{"compound": "tetragonal PtNi", "space_group": "I4₁/amd", "method": "DFT (PBE)", "density ρ [g/cm3]": 15.69, "mean nearest-neighbor separation [Å]": 2.645, "lattice parameter a [Å]": 3.741, "lattice constant c [Å]": 7.678, "average nearest-neighbor distance at the 12-coordinate Pt site [Å]": 2.669}